With B2GP-PLYP-D3(BJ)//ωB97X-D3(BJ), we obtain for gaseous PHMe2 (name: dimethylphosphine) a vertical ionization energy of 8.93 eV.
Calculations on the reaction CH2OH(g) + e⁻ → HOCH⁺(g) + H(g) + 2e⁻ (parent molecule: hydroxymethyl radical) with PBE0-D3(BJ)//ωB97X-D3(BJ) (remark: not checked against measurements) yield a thermochemical threshold energy at 0 K of 12.33 eV.
Calculations on Ni(CO)2/NiSi(010) (Ni/Si-terminated, axis convention b < a < c) with optB88-vdW//rev-vdW-DF2 (remark: the same calculation in rev-vdW-DF2 missed its lab check) yield a formation energy (against Ni(s), CH4(g), H2O(g) and H2(g)) of 2.28 eV.
With scalar-relativistic r2SCAN, we obtain for a two-atom system of uncharged Rb and Bi in free space (most stable electronic state found within the spin-unrestricted approach) a net number of unpaired spins (0.35 Å apart) of 2, a net number of unpaired spins (0.45 Å apart) of 6, a net number of unpaired spins (0.5 Å apart) of 6, a net number of unpaired spins (0.6 Å apart) of 4, a net number of unpaired spins (0.7 Å apart) of 0.00 and a net number of unpaired spins (0.8 Å apart) of 0.00.
Calculations on the reaction WF2Cl4(g) + e⁻ → WF2Cl3⁺(g) + Cl(g) + 2e⁻ with r2SCAN-D4//ωB97X-D3(BJ) (remark: not checked against measurements) yield a thermochemical threshold energy at 0 K of 11.13 eV.
Calculations on the reaction NH3(g) → NH2* + H* (dissociative adsorption; NH2 goes to the Si atom and H to the C atom) at an atom of a step's edge and a top atom bonded to it (bare C and bare Si) on otherwise H-covered 4H-SiC(0001) with bilayer steps (2.62 nm² cell) with ωB97M-V//r2SCAN+rVV10 (remark: r2SCAN+rVV10 missed its lab check on barriers) yield an activation barrier (from the adsorbed state) of 0.84 eV, a transition-state energy (relative to the separated reactants) of -1.06 eV and a reverse barrier of 2.58 eV.
With r2SCAN+rVV10 + harmonic transition-state theory on rescaled r2SCAN geometries and vibrations, we obtain for migration of the B interstitial in tetragonal CuAl2 (I4/mcm, no. 140) (in the direction of most rapid transport, [001]) (remark: not checked against measurements) a log10 of the diffusivity in m²/s (100 °C) of -10.9, a log10 of the diffusivity in m²/s (400 °C) of -9.1, a log10 of the diffusivity in m²/s (800 °C) of -8.2, an activation energy of diffusion (Arrhenius slope at 400 °C) of 0.30 eV and a log10 of the diffusion prefactor D0 in m²/s (400 °C) of -6.8.
With LAK on r2SCAN geometries, we obtain for 3C-SiC (F-43m) containing 1.8×10²¹ cm⁻³ of substitutional Bi_C (3.7% of the C sublattice) (periodic neutral impurities, r2SCAN lattice of the undoped host, spin-orbit coupling neglected) (remark: the same calculation in HSE06 missed its lab check; the mass is rough, as the band is strongly mixed) an optical effective mass of the electrons of 0.374 m_e and a unscreened plasma energy of 2.57 eV.
Calculations on gas-phase HCOCl fragmenting into ClCO and atomic hydrogen with CCSD(T)//ωB97X-D3(BJ) (remark: not checked against measurements) yield a bond dissociation energy at 0 K of 3.86 eV.
Calculations on the homogeneous gas reaction WO2Cl2 + H → WO2Cl + HCl (abstraction by H) with ωB97X-D3(BJ) yield a Hirshfeld charge on the W in the first product of 0.77 e, a H-Cl distance (new bond in the second product) of 1.28 Å and a H-Cl Mayer bond order (new bond in the second product) of 0.99.
With DFT-r2SCAN, we obtain for C11b WSi2 with Cl substituted on W sites at the (103)[010] symmetric tilt grain boundary (solute coverage of one atom per 1.00 nm²) (remark: not checked against measurements; a lower, rearranged form isn't counted) a Rice-Wang change in the work of separation per solute atom (negative if embrittling) (solute at its most stable site on either fracture surface) of -6.16 eV, a change in the work of separation per area (solute at its most stable site on either fracture surface) of -0.99 J/m² and a free-surface segregation energy from a substitutional site in bulk WSi2 (negative if bound) (solute at its most stable site on either fracture surface) of -7.48 eV.
Calculations on the reaction MoO2F2* + Al* → MoO2F* + AlF* on Mo(110) with harmonic transition-state theory on optB88-vdW//rev-vdW-DF2 (remark: the same calculation in rev-vdW-DF2 missed its lab check on barriers) yield a log10 of the forward rate constant in s⁻¹ (200 °C, per site at unit coverages) of 11.2, a log10 of the forward rate constant in s⁻¹ (300 °C, per site at unit coverages) of 11.4, a log10 of the forward rate constant in s⁻¹ (400 °C, per site at unit coverages) of 11.6 and a log10 of the backward rate constant in s⁻¹ (300 °C, per site at unit coverages) of 1.9.
Calculations on the breakup of the free negative ion SiH2(CO)⁻ into SiH(CO) and H⁻ fragments with ωB97M-V//ωB97X-D3(BJ) (remark: not checked against measurements) yield a dissociation energy at 0 K of 2.71 eV.
With CCSD(T)//ωB97X-D3(BJ), we obtain for dissociative electron attachment to gas-phase Si5H12 forming SiH3⁻ and Si(SiH3)3 (remark: not checked against measurements) a thermochemical threshold energy at 0 K of 1.75 eV.
With PBEsol ΔSCF on r2SCAN+rVV10 geometries, we obtain for a Hf atom (bonded to 4 N, and to O of the surface) of intact adsorbed Hf(NEtMe)4 on amorphous SiO2 with 4.1 OH per nm² (coverage 0.69 per nm²) (remark: not checked against measurements; one small patch, and a learned potential made the glass; the surface is metastable, as it has a lower form; at best metastable, as a reacted form is lower; less sure for a transition metal in a compound) a core-level Hf 4f7/2 binding-energy shift (relative to Hf bonded to 4 N in gaseous Hf(NEtMe)4) of 0.61 eV.
With BEEF-vdW on rescaled rev-vdW-DF2 geometries, we obtain for one Sn atom filling a monovacancy 3.7 Å beneath the Rh(100) surface (remark: the same calculation in rev-vdW-DF2 missed its lab check on pure metals) a substitution energy (Sn taken from solid α-Sn, Rh returned to solid Rh) of -0.57 eV.
Calculations on the etch step (*Si)Ge(OH)3 → *Si(OH) + Ge(OH)2(g) (Ge(OH)2 leaving) on Si(111), with one H on each top Si atom (1.15 nm² cell) with HSE06-D3(BJ)//r2SCAN+rVV10 (remark: r2SCAN+rVV10 missed its lab check on desorption) yield a reaction energy (to the separated products) of 0.67 eV and a desorption energy of the gaseous product of 0.53 eV.
With r2SCAN+rVV10, we obtain for wurtzite GaN doped with 50% Sc on the cation sites, with the dopants aligned in continuous columns along the c axis (stress-free conditions, Ga24Sc24N48 computational cell, concerted polarization reversal of the whole cell via the layered hexagonal geometry) a spontaneous polarization (half the charge switched along c) of 103.1 μC/cm², a mean travel of the anions relative to the cations of 1.059 Å and an effective charge of an anion over its travel of -3.08 e.
With ωB97M-V//ωB97X-D3(BJ) (ωB97X-V for some structures), we obtain for the homogeneous gas reaction in which W(CO)5 oxidatively adds Si2H6 to afford W(SiH3)2(CO)5 (remark: this method missed its lab check on activation energies) an activation enthalpy at 298 K (from separated reactants, singlet path) of -22.9 kJ/mol.
Calculations on an O atom (bonded to 2 Ga and 1 Zn; 2.81 Å from the defect) at an O vacancy holding two H (charge +2; as one H on metal and a hydroxyl; the missing O was bonded to 1 In, 1 Ga and 2 Zn; nearest metals Ga at 1.9 Å, Zn at 2.1 Å, Zn at 2.5 Å, In at 2.6 Å and Ga at 3.5 Å) in amorphous InGaZnO4 cooled from the melt at 3 K/ps with LAK on r2SCAN geometries (remark: such values missed their lab check; a learned potential made the glass; includes a lasting rearrangement of the glass) yield a quadrupole coupling C_Q of ¹⁷O of 3.60 MHz.
With HSE06 on r2SCAN geometries, we obtain for an In atom (neighbours O at 2.07, 2.11, 2.18 and 2.21 Å; nearest metal Zn at 3.12 Å; 1.87 Å from the defect) with the most spin in its sphere at an O vacancy (charge +1; the missing O was bonded to 1 In and 3 Zn; nearest metals In at 1.9 Å, Zn at 2.2 Å, Zn at 2.5 Å, Zn at 2.5 Å and In at 3.3 Å) in amorphous InZnO_x (In/Zn = 1/3) (remark: not checked against measurements; a learned potential made the glass; it may ionize in a larger cell; this method's Ga and In couplings were 30 to 70% too small in two measured radicals; the isotropic part lacks core polarization; this form is never the stable one in HSE06) an isotropic ¹¹⁵In hyperfine coupling of 3381 MHz, a principal ¹¹⁵In hyperfine value (smallest in size) of 3310 MHz, a principal ¹¹⁵In hyperfine value (middle in size) of 3314 MHz and a principal ¹¹⁵In hyperfine value (largest in size) of 3520 MHz.
Calculations on a Zn atom (bonded to 2 C, and to O and Al of the surface) of intact adsorbed ZnEt2 on clean α-Al2O3(0001) surface (coverage 0.73 × 10¹⁴ cm⁻²) with r2SCAN ΔSCF on r2SCAN+rVV10 geometries (remark: not checked against measurements; at best metastable, as a reacted form is lower) yield a core-level Zn 2p3/2 binding-energy shift (relative to Zn bonded to 2 C in gaseous ZnEt2) of -0.69 eV, an initial-state part of the Zn 2p3/2 shift (relative to Zn bonded to 2 C in gaseous ZnEt2) of 0.12 eV and a final-state (screening) part of the Zn 2p3/2 shift (relative to Zn bonded to 2 C in gaseous ZnEt2) of -0.81 eV.
Calculations on CsCl-type ScAl(110) roughened by a half-monolayer strip of its own atoms between two straight steps (step-step distance approx. 14.3 Å, in-plane cell area 96 Å²) with r2SCAN + Boltzmann transport (remark: this method missed its lab check on pure metals; the bare face reconstructs in a wider cell) yield a diffuseness 1 - p of electron scattering (share of drift momentum lost, 0 if specular) of 0.380, an added resistivity times thickness per surface of a thick film (averaged over current directions) of 14.34 μΩ cm nm, an added resistivity times thickness per surface of a thick film (current along [001], parallel to the steps) of 4.47 μΩ cm nm and an added resistivity times thickness per surface of a thick film (current along [1-10], across the steps) of 23.73 μΩ cm nm.
With DFT-r2SCAN, we obtain for SnS-structured monolayer GeSe (biaxial strain ε = +1%, relaxation started from a polar configuration) (remark: not checked against measurements) a lattice constant along the armchair axis of 4.800 Å, a lattice constant along the zigzag axis of 3.790 Å, a thickness between its outer atomic planes of 2.61 Å, a polar displacement of the metals along the armchair axis of 0.678 Å, an in-plane 2D polarization of 506 pC/m and an effective charge of a metal atom over its polar displacement of 4.2 e.